## intermetallic Sc<sub>5</sub>Au<sub>4</sub>In [P4/mmm, #123], (101) facet, t<sub>film</sub> = 13.2 Å
DFT-LDA results
D(E) averaged from about 0.2 eV below to about 0.2 eV above E<sub>F</sub>: 0.924 states/eV per atom

## cesium titanium fluoride Cs<sub>2</sub>TiF<sub>6</sub> [Fm-3m, #225], (110) facet, t<sub>film</sub> = 9.5 Å
optB88-vdW results
VBM depth below vacuum: 8.36 eV

## gold indium antimonide Au<sub>3</sub>In<sub>2</sub>Sb [Cmcm, #63]
r2SCAN+SOC results
remark: doubtful: it includes the strain energy of another functional's geometry
E<sub>f</sub>: -0.21 eV/atom

## strontium yttrium selenide SrY<sub>4</sub>Se<sub>5</sub> [C2/m, #12], (100) facet, t<sub>film</sub> = 11.8 Å
HSEsol results
work function φ: 3.24 eV

## Ga<sub>4</sub>NPAs<sub>2</sub> [P-4m2, #115], Si replacing As (Si<sub>As</sub>), 1 out of 8
r2SCAN meta-GGA results
cell parameter a: 3.755 angstrom
c-axis lattice parameter: 10.65 angstrom
mean dopant-site bond length (CN = 4): 2.370 angstrom
change in average atomic volume: -0.209 %

## monoclinic VLaO<sub>4</sub>, Ti replacing vanadium (Ti<sub>V</sub>), 1 out of 4
DFT (PBEsol) results
total spin moment per cell: 1 μB
largest on-site spin moment: 0.302 μB

## ordered Ga<sub>0.625</sub>Al<sub>0.375</sub>As<sub>0.5</sub>Sb<sub>0.5</sub> [Cm, #8]
optPBE-vdW results
remark: doubtful: it includes the strain energy of another functional's geometry
E<sub>f</sub>: -0.26 eV/atom

## intermetallic SrRh<sub>4</sub>Ga<sub>6</sub> [P-6m2, #187]
DFT (PBEsol) results
cell parameter a: 7.354 angstrom
c-axis lattice parameter: 3.850 angstrom

## titanium vanadium oxide Ti<sub>3</sub>VO<sub>8</sub> [P2/m, #10], S replacing O (S<sub>O</sub>) (site 4 of 4), 1 out of 32
r2SCAN+D3(BJ) results
calculated largest spacing between adjacent energy levels near the Fermi level: 0.649 eV
calculated energy gap between occupied and unoccupied states: 0.649 eV

## ordered Hg<sub>0.875</sub>Zn<sub>0.125</sub>Se<sub>0.375</sub>Te<sub>0.625</sub> [Cm, #8]
HSE06 hybrid DFT results
calculated energy gap between occupied and unoccupied states: 0.034 eV

## IrCs<sub>2</sub>Cl<sub>4</sub>Br<sub>2</sub> [I4/mmm, #139], (100) facet, t<sub>film</sub> = 3.7 Å
DFT-LDA results
work function φ: 5.94 eV

## PtSnS [Pca21], (100) surface, 12.2 Å film
r2SCAN+SOC results
remark: doubtful: it includes the strain energy of another functional's geometry
surface energy γ: 1.16 J/m2